Computed values

crystal & space group & system & functional & remark & result \\
\hline
HfO2/SiO2/strained-Si0.75Ge0.25(001) stack (Si in-plane lattice parameter) & - & O atom (bonded to 2 Si at 1.61 to 1.63 Å with an angle of 147°; 2.5 Å from the defect's centre; 1.0 Å into the amorphous SiO2 from the Si0.75Ge0.25/SiO2 interface at the channel's upper face) at an O vacancy with added F (charge +1; at the Si0.75Ge0.25/SiO2 interface at the channel's upper face) in a stack & r2SCAN ΔSCF on HSE06 geometries & atoms' shifts narrowly missed their lab check; one small model of the interface; the alloy is an ordered stand-in & XPS binding-energy shift of O 1s from the same atom's defect-free value 0.69 eV \\
amorphous 3:2:1 indium-gallium-zinc oxide & - & O atom (neighbours In at 2.09 Å (which has 5 O), In at 2.09 Å (5 O), Zn at 2.17 Å (5 O), In at 2.39 Å (7 O)), pristine structure from quench run 6 & r2SCAN ΔSCF & not checked against measurements; a learned potential made the glass & O 1s core-level shift (CLS) from the mean O binding energy in the pristine film 0.13 eV \\
orthorhombic Hf0.5Zr0.5O2(100) on amorphous SiO2 & - & O atom (bonded to 1 H at 1.01 Å, 1 Si at 1.71 Å and 1 Zr at 2.25 Å; bonded to the added H; 0.4 Å into the amorphous SiO2 from the interface) at an O vacancy with added 2 H (charge +4; 0.4 Å into the amorphous SiO2 from the interface) in a stack & HSE06 ΔSCF & atoms' shifts narrowly missed their lab check; one small model of the interface; the alloy is an ordered stand-in; the passivant doesn't stay bonded at the defect; includes this model's interface dipole & O 1s core-level binding-energy shift relative to the mean line inside the defect-free orthorhombic Hf0.5Zr0.5O2 3.66 eV \\
bilayer of a-HfO2 on top of a-In2O3 & - & O atom (bonded to 1 H at 1.01 Å and 3 In at 2.18 to 2.28 Å; bonded to the added H; 3.8 Å into the amorphous In2O3 from the interface) at an In vacancy with added 3 H (charge 0; 3.4 Å into the amorphous In2O3 from the interface) in a stack & PBEsol ΔSCF on HSE06 geometries & atoms' shifts narrowly missed their lab check; one small model of the interface; includes a wider rearrangement of the stack & XPS binding-energy shift of O 1s from the same atom's defect-free value 1.59 eV; initial-state contribution to the O 1s core-level shift relative to the same atom without the defect 0.80 eV; final-state component of the O 1s CLS vs. the same atom in the defect-free cell 0.79 eV \\
a-HfO2 on monolayer WSe2 & - & O atom (bonded to 4 Hf at 2.07 to 2.44 Å; 5.1 Å from the defect's centre; 3.0 Å into the amorphous HfO2 from the interface) at an O vacancy (charge 0; 6.4 Å into the amorphous HfO2 from the interface) in a stack & r2SCAN ΔSCF on HSE06+D3(BJ) geometries & atoms' shifts narrowly missed their lab check; one small model of the interface & EB − ⟨EB⟩ for O 1s (average taken inside the amorphous HfO2 without the defect) -0.19 eV \\
low-cristobalite SiO2 (101) facet terminated by single silanols at 4.9/nm² & - & O atom (in CH5O3Si; bonded to H and O; accepting an H bond from O, donating an H bond to O) of the adsorbed product of the step O-SiH2Me* + O3 → O-SiHMe(OOOH)* (earlier: SiH3Me binds at O-H and loses H as H2), θ = 0.61 nm⁻² & PBEsol ΔSCF on r2SCAN+rVV10 geometries & not checked against measurements; the product may have lower forms; less sure, as electrons probably drifted into a level that the hole pulls down & O 1s binding energy shift relative to O bonded to O in gas-phase O3 -2.38 eV \\
a-HfO2 on monolayer MoS2 & - & O atom (bonded to 2 Hf at 1.92 to 1.96 Å with an angle of 137°; 4.7 Å from the defect's centre; 6.5 Å into the amorphous HfO2 from the other interface) at an O vacancy (charge 0; 5.1 Å into the amorphous HfO2 from the interface) in a stack & r2SCAN ΔSCF on HSE06+D3(BJ) geometries & atoms' shifts narrowly missed their lab check; one small model of the interface & EB − ⟨EB⟩ for O 1s (average taken inside the amorphous HfO2 without the defect) -0.50 eV \\
amorphous Al2O3 between TaN(001) electrodes & - & O atom (bonded to 2 Al at 1.70 to 1.74 Å with an angle of 126°; 4.0 Å into the amorphous Al2O3 from the electrode's outer plane) in a stack & PBEsol ΔSCF on r2SCAN geometries & atoms' shifts narrowly missed their lab check; one small model of the interface; the stack has a lower, rebuilt form; the shift's zero is unsure by a few tenths of an eV & O 1s core-electron binding energy shift (ΔCEBE), zeroed at the mean for amorphous Al2O3 lying 3 to 5.5 Å from the metal -0.90 eV; initial-state component of the O 1s BE shift (vs. mean BE 3–5.5 Å from the metal in a-Al2O3) -0.75 eV; electronic relaxation contribution to the O 1s BE shift vs. the average over oxygen atoms 3 to 5.5 Å from the metal in amorphous Al2O3 -0.15 eV \\
(0001)-oriented wurtzite-phase ZnO, surface-hydroxylated to 5.6 bridging OH groups/nm² & - & O atom (in C2H5O; bonded to C, and to 3 Zn of the surface) of the adsorbed product of the step OH* + EtOH → OEt* + H2O, θ = 0.92 nm⁻² & PBEsol ΔSCF on r2SCAN+rVV10 geometries & not checked against measurements; the slab has an unscreened polarization field; the product may have lower forms & ΔEB O 1s relative to gas-phase EtOH O bonded to H and C -4.43 eV \\
amorphous 1:1:4 indium-gallium-zinc oxide & - & O atom (neighbours Ga at 1.90 Å (which has 4 O), Ga at 1.91 Å (4 O), Zn at 1.95 Å (4 O), Zn at 2.27 Å (4 O); 1.59 Å from the defect) at an O vacancy (charge +2; the missing O was bonded to 1 In, 1 Ga and 2 Zn; nearest metals Zn at 2.1 Å, Zn at 2.3 Å, Ga at 2.3 Å, In at 2.6 Å and Ga at 2.9 Å) & HSE06 ΔSCF on r2SCAN geometries & not checked against measurements; a learned potential made the glass; without the cell's charged background, about 0.2 eV higher per unit of positive charge & O 1s core-level shift (CLS) from the mean O binding energy in the pristine film 1.27 eV \\
a-Al2O3 on monolayer WSe2 & - & O atom (bonded to 2 Al at 1.74 to 1.84 Å with an angle of 106°; 0.0 Å from the defect's centre; 1.4 Å into the amorphous Al2O3 from the interface) at an O dangling bond (backed by one Al) (charge -1; 1.4 Å into the amorphous Al2O3 from the interface) in a stack & PBEsol ΔSCF on HSE06+D3(BJ) geometries & atoms' shifts narrowly missed their lab check; one small model of the interface; includes a wider rearrangement of the stack; a bond of the stack has broken & EB − ⟨EB⟩ for O 1s (average taken inside the amorphous Al2O3 without the defect) -2.15 eV; initial-state component of the O 1s binding-energy shift, referenced to the average peak position inside the pristine a-Al2O3 -1.67 eV; O 1s binding energy shift arising from final-state effects, relative to the average line inside the amorphous Al2O3 in the absence of the defect -0.48 eV \\
non-crystalline Ga-Zn oxide of metal composition Ga:Zn = 2:1 & - & O atom (of a hydroxyl; neighbours Zn at 1.91 Å (which has 4 O), Ga at 2.03 Å (5 O); H at 0.974 Å; 0.97 Å from the defect) at interstitial H (charge +1; as a hydroxyl; nearest metals Zn at 2.4 Å, Zn at 2.5 Å, Ga at 2.6 Å, Zn at 2.7 Å and Ga at 3.0 Å) & LAK ΔSCF on r2SCAN geometries & a learned potential made the glass; includes a lasting rearrangement of the glass; without the cell's charged background, about 0.2 eV higher per unit of positive charge & O 1s core-level shift (CLS) from the mean O binding energy in the pristine film 1.06 eV \\
amorphous HfO2 sandwiched between Ti3AlC(001) electrodes & - & O atom (bonded to 1 Ti at 2.04 Å and 2 Hf at 2.04 to 2.08 Å; 2.4 Å from the defect's centre; 2.2 Å into the amorphous HfO2 from the electrode's outer plane) at interstitial H (0.9 Å outside the electrode's outer plane) in a stack & r2SCAN ΔSCF & atoms' shifts narrowly missed their lab check; one small model of the interface; the stack's own moments are left out & XPS binding-energy shift of O 1s from the same atom's defect-free value -0.18 eV \\
SiO2/GaN(1-100) interface & - & O atom (bonded to 1 Si at 1.58 Å and 1 Ga at 1.79 Å with an angle of 124°; 4.6 Å from the defect's centre; 0.6 Å into the amorphous SiO2 from the interface) at an O vacancy (charge 0; 1.4 Å into the amorphous SiO2 from the interface) in a stack & r2SCAN ΔSCF on HSE06 geometries & atoms' shifts narrowly missed their lab check; one small model of the interface & EB − ⟨EB⟩ for O 1s (average taken inside the amorphous SiO2 without the defect) -1.80 eV \\
non-crystalline In-Zn oxide of metal composition In:Zn = 1:1 & - & O atom (neighbours Zn at 1.94 Å (which has 4 O), In at 2.13 Å (5 O), In at 2.24 Å (5 O), In at 2.24 Å (6 O)), pristine structure from quench run 6 & LAK ΔSCF on r2SCAN geometries & not checked against measurements; a learned potential made the glass & O 1s core-level shift (CLS) from the mean O binding energy in the pristine film 0.36 eV \\
amorphous 10:1:1 indium-gallium-zinc oxide & - & O atom (neighbours In at 2.11 Å (which has 4 O), In at 2.16 Å (5 O), In at 2.30 Å (5 O), In at 2.42 Å (6 O)), pristine structure from quench run 6 & HSE06 ΔSCF on r2SCAN geometries & not checked against measurements; a learned potential made the glass & O 1s core-level shift (CLS) from the mean O binding energy in the pristine film 0.43 eV \\
HfO2/SiO2 on Si(110) & - & O atom (bonded to 4 Hf at 2.11 to 2.31 Å; 0.2 Å from the defect's centre; 2.9 Å into the amorphous HfO2 from the SiO2/HfO2 interface nearest the channel's upper face) at an O vacancy (charge +2; 2.9 Å into the amorphous HfO2 from the SiO2/HfO2 interface nearest the channel's upper face) in a stack & HSE06 ΔSCF & atoms' shifts narrowly missed their lab check; one small model of the interface; atoms move off their sites; the defect has rebonded away from its first site & XPS binding-energy shift of O 1s from the same atom's defect-free value 1.04 eV \\
non-crystalline In-Zn oxide of metal composition In:Zn = 1:2 & - & O atom (of a hydroxyl; neighbours Zn at 2.09 Å (which has 5 O), In at 2.15 Å (5 O), In at 2.16 Å (5 O); H at 0.995 Å; 0.99 Å from the defect) at interstitial H (charge -1; as a hydroxyl; nearest metals Zn at 2.2 Å, Zn at 2.5 Å, Zn at 2.6 Å, In at 2.8 Å and In at 2.9 Å) & HSE06 ΔSCF on r2SCAN geometries & a learned potential made the glass; it may ionize in a larger cell; metals trap two of the electrons, and in HSE06 such forms are almost never as stable as charge +1; without the cell's charged background, about 0.2 eV higher per unit of positive charge & O 1s core-level shift (CLS) from the mean O binding energy in the pristine film 0.97 eV \\
MgO & Fm-3m & Sc on Mg's site next to a vacancy of O, charge +1, atom: O with 1 Sc at 2.10 Å and 5 Mg at 2.13 to 2.14 Å, 2.1 Å from the defect & HSE06 ΔSCF on r2SCAN geometries & such values missed their lab check & O 1s BE shift vs. pristine crystal 0.63 eV \\
HfO2 on Si(001) & - & O atom (bonded to 3 Hf at 2.03 to 2.28 Å; 2.4 Å from the defect's centre; 2.8 Å into the amorphous HfO2 from the interface) at an O vacancy (charge 0; 2.7 Å into the amorphous HfO2 from the interface) in a stack & PBEsol ΔSCF on HSE06 geometries & atoms' shifts narrowly missed their lab check; one small model of the interface & EB − ⟨EB⟩ for O 1s (average taken inside the amorphous HfO2 without the defect) -0.48 eV; initial-state component of the O 1s binding-energy shift, referenced to the average peak position inside the pristine a-HfO2 -0.18 eV; O 1s binding energy shift arising from final-state effects, relative to the average line inside the amorphous HfO2 in the absence of the defect -0.30 eV \\
GaN(0001) with 0.75 ML NH2 and 0.25 ML NH3 together capping every top Ga atom & - & O atom (in CHO2, which has no bond to the surface; bonded to C; accepting 2 H bonds from N; one of 2 alike) of reacted HCOOH (split into CHO2 (with no bond to the surface) and H (on N)), θ = 0.95 nm⁻² & PBEsol ΔSCF on r2SCAN+rVV10 geometries & not checked against measurements; the slab has an unscreened polarization field; other products may be lower & O 1s XPS chemical shift referenced to the O atom bonded to C in the free HCOOH molecule -4.03 eV \\
amorphous Al2O3 on amorphous InGaZn4O7 & - & O atom (bonded to 3 Al at 1.76 to 1.84 Å; 2.2 Å from the defect's centre; 3.6 Å into the amorphous Al2O3 from the interface) at an O vacancy (charge 0; 5.1 Å into the amorphous Al2O3 from the interface) in a stack & r2SCAN ΔSCF on HSE06 geometries & atoms' shifts narrowly missed their lab check; one small model of the interface & EB − ⟨EB⟩ for O 1s (average taken inside the amorphous Al2O3 without the defect) 0.21 eV \\
non-crystalline In-Ga oxide of metal composition In:Ga = 1:2 & - & O atom (of a hydroxyl; neighbours Ga at 1.86 Å (which has 4 O), Ga at 1.90 Å (4 O); H at 0.999 Å; 1.0 Å from the defect) at interstitial H (charge -1; as a hydroxyl; nearest metals Ga at 2.4 Å, Ga at 2.5 Å, Ga at 2.5 Å, In at 2.9 Å and Ga at 3.2 Å) & LAK ΔSCF on r2SCAN geometries & a learned potential made the glass; metals trap two of the electrons, and in HSE06 such forms are almost never as stable as charge +1; without the cell's charged background, about 0.2 eV higher per unit of positive charge & O 1s core-level shift (CLS) from the mean O binding energy in the pristine film 0.82 eV \\
non-crystalline Ga-Zn oxide of metal composition Ga:Zn = 1:1 & - & O atom (neighbours Zn at 1.90 Å (which has 5 O), Zn at 1.94 Å (4 O), Zn at 1.95 Å (4 O)), pristine structure from quench run 5 & HSE06 ΔSCF on r2SCAN geometries & not checked against measurements; a learned potential made the glass & O 1s core-level shift (CLS) from the mean O binding energy in the pristine film -0.87 eV \\